Q: What does hybrid DFT (HSE06) give for a regular Si-Si bond with added OH near the interface of nitrided SiO2 on Si(001) (in the silicon, 1.2 Å away from interface 1) (remark: one site in one model; its rebonding leaves an atom further out short of a bond; the defect moves or rebonds away from this site; this method missed its lab check)?
A: The isotropic Si-29 hyperfine coupling of the atom with the most spin (charge state 0) is -122.3 MHz.

Q: What does hybrid DFT (HSE06) give for a complex of one nitrogen vacancy and 2 fluorine atoms near the interface of Si<sub>2</sub>N<sub>2</sub>O on Si(001) (in the silicon, 0.2 Å away from interface 1) (remark: one site in one model; this method missed its lab check)?
A: The isotropic Si-29 hyperfine coupling of the atom with the most spin (charge state +2) is -260.8 MHz.